DFT results

Within HSE06+D3, ice XI (dihydrogen monoxide) is found to have an E_form of -1.10 eV atom⁻¹. Measurements on H2O (ice I (hexagonal), P63/mmc) find a formation enthalpy of -292.72 kJ/mol (273 K).